DFT results

| crystal | symmetry | theory | result |
|---|---|---|---|
| IrCuAgO$_4$ | Imma, No. 74 | DFT (r2SCAN) | magnetic moment 0.14 μB per atom |
| Ta8Pt | Fmmm | DFT (r2SCAN) | states at Fermi level with spin-orbit coupling 0.84 per eV per atom; cohesive energy with spin-orbit coupling 7.43 eV/atom |
| HoNiGa2 | Cmcm | DFT (r2SCAN) | wavelength (dip in reflectance) 390 nm; reflectance (dip in reflectance) 43 % |
| IrSbTe | P2$_1$3, No. 198 | DFT (r2SCAN) | field gradient Vzz (Sb) 33.2 ×10²¹ V/m²; field gradient's asymmetry (Sb) 0.00; quadrupole coupling size (Sb) 436 MHz; highest NQR line (Sb) 131 MHz; field gradient Vzz (Te) 6.64 ×10²¹ V/m²; field gradient's asymmetry (Te) 0.00 |
| Al$_5$AuNi$_4$ | P4/mmm, No. 123 | DFT (r2SCAN) | colour CIELAB (L*) 76; colour CIELAB (a*) 1; colour CIELAB (b*) -3; colour CIELAB (C*) 3 |
| NbMgLaSrO$_6$ | I$\bar{4}$, No. 82 | DFT (r2SCAN) | quadrupole coupling size (La) 93.5 MHz; highest NQR line (La) 20.0 MHz; field gradient Vzz (Mg) -0.33 ×10²¹ V/m²; field gradient's asymmetry (Mg) 0.00; quadrupole coupling size (Mg) 1.60 MHz; highest NQR line (Mg) 0.479 MHz |
| MnCoLiO$_4$ | Imma, No. 74 | r2SCAN+U | distance to the next valence band of its spin 0.06 eV |
| VLiTe$_2$ | C2/m, No. 12 | DFT (r2SCAN) | permittivity at 633 nm (ε1) 9.2; permittivity at 633 nm (ε2) 5.7 |
| Tl$_2$PdSr | Cmcm, No. 63 | DFT (r2SCAN) | formation energy -0.49 eV per atom |
| Au$_4$Y$_3$Ca | R$\bar{3}$m, No. 166 | DFT (r2SCAN) | plasma frequency 4.94 eV; rms Fermi velocity 6.26 ×10⁵ m/s; resistivity times mean free path 13.3 ×10⁻¹⁶ Ω m²; lowest plasma frequency 4.64 eV; highest plasma frequency 5.09 eV; resistivity times mean free path along best axis 12.6 ×10⁻¹⁶ Ω m² |
| In12Ga4Rh2O15 | Pmn21 | DFT (r2SCAN) | electrons per atom (filled shells, In 5s) 0.9; band centre from the valence band top (filled shells, In 5s) -4.56 eV; electrons per atom (filled shells, In 5p) 1.2; band centre from the valence band top (filled shells, In 5p) -3.12 eV; electrons per atom (filled shells, Ga 4s) 0.5; band centre from the valence band top (filled shells, Ga 4s) -6.81 eV |
| C$_{10}$H$_{12}$N$_2$O$_7$ | P1, No. 1 | DFT (r2SCAN) | r2SCAN gap without the coupling 3.17 eV |
| AcCoTcO6 | P312 | r2SCAN+U shifted to the HSE06 gap | theoretical onset above band gap 0.09 eV; onset of direct absorption at 10 per μm 2.97 eV; direct absorption at 589 nm 2.4 per μm; efficiency of an ideal solar cell 0.5 μm thick by direct absorption 18.5 % |
| La5CoSn2 | Pbam | DFT (r2SCAN) | volume 31.8 Å³ per atom |
| BiLiNa$_2$Cl$_6$ | R3, No. 146 | r2SCAN+rVV10 | mean Bader charge (Na) 0.88 e; mean Bader charge (Li) 0.92 e; mean Bader charge (Bi) 1.76 e; mean Bader charge (Cl) -0.74 e |
| IrAsSe | Pbca | DFT (r2SCAN) | electrons per atom (filled shells, Se 4p) 4.3; band centre from the valence band top (filled shells, Se 4p) -4.05 eV |
| GaFe$_3$ | I4/mmm, No. 139 | DFT (r2SCAN) | unscreened plasma energy of free electrons 6.30 eV; least unscreened plasma energy over polarisations 6.21 eV; lowest plasmon 17.83 eV; plasmonic quality −ε1/ε2 at 633 nm 0.15; sunlight absorbed by an opaque piece 38 %; daylight through a 10 nm film 26 % |
| FeCrF5 | P-1 | r2SCAN+U | theoretical least direct gap 2.58 eV |
| RhHfSi | Pnma, No. 62 | DFT (r2SCAN) | absorption of a small sphere in water (400 to 700 nm) 13 μm²/μm³; absorption of a small sphere in water (700 to 1350 nm) 3.9 μm²/μm³ |
| CuZnGaF6 | P-31c | DFT (r2SCAN) | interband ε2 (0.5 eV) 0.57; interband ε2 (0.75 eV) 0.54; interband ε2 (1 eV) 0.50; interband ε2 (1.25 eV) 0.47; interband ε2 (1.5 eV) 0.44; interband ε2 (2 eV) 0.44 |
| YBaGe$_4$N$_7$ | P6$_3$mc, No. 186 | DFT (r2SCAN) | distance to the next valence band 0.02 eV |
| BaAg4Cu3F12 | Im-3 | r2SCAN+U | mean Bader charge (Ag) 0.79 e; mean Bader charge (Ba) 1.74 e; mean Bader charge (Cu) 1.36 e; mean Bader charge (F) -0.75 e |
| InSr$_6$Ba$_2$ | Pm, No. 6 | DFT (r2SCAN) | log moment slope with log volume 0.04; hydrostatic bulk modulus 11.3 GPa |
| HgAgCl$_4$ | P2$_1$/c, No. 14 | r2SCAN+rVV10 | electron mass within layers 2.0 m_e; electron density of states mass 5.1 m_e; effective density of conduction states at 300 K 2.9e+20 per cm³; distance to the next conduction band of its spin 3.26 eV; hole mass 2.3 m_e; hole mass within layers 1.5 m_e |
| IrCdBa$_2$O$_6$ | Fm$\bar{3}$m, No. 225 | DFT (r2SCAN) | distance to the next valence band of its spin 0.00 eV |
| Np$_3$AgRb$_2$S$_8$ | P1, No. 1 | r2SCAN+rVV10 | magnetic moment 0.57 μB per atom |
| Ga$_2$Pt$_2$PdAc | P$\bar{3}$m1, No. 164 | DFT (r2SCAN) | reflectance (450 nm) 52 %; reflectance (550 nm) 58 %; reflectance (633 nm) 58 %; reflectance (650 nm) 60 % |
| SnAu$_6$Sb | I4/mmm, No. 139 | DFT (r2SCAN) | theoretical band gap 0.00 eV |
| Y$_2$BaK$_7$B$_{15}$O$_{30}$ | R32, No. 155 | hybrid DFT (HSE06) | theoretical least direct gap 6.21 eV; theoretical band gap with spin-orbit coupling 6.18 eV |
| YKFr$_2$I$_6$ | Fm$\bar{3}$m, No. 225 | r2SCAN+rVV10 | field gradient Vzz (Fr) 0.00 ×10²¹ V/m²; field gradient Vzz (K) 0.00 ×10²¹ V/m²; field gradient Vzz (Y) 0.00 ×10²¹ V/m²; field gradient Vzz (I) 11.1 ×10²¹ V/m²; field gradient's asymmetry (I) 0.00; quadrupole coupling size (I) 184 MHz |
| Pd$_9$CrZr$_2$ | P4/mmm, No. 123 | DFT (r2SCAN) | formation energy -0.62 eV per atom |
| C$_2$H$_8$N$_{10}$ | P2$_1$/c, No. 14 | r2SCAN+rVV10 | distance to the next valence band 0.00 eV |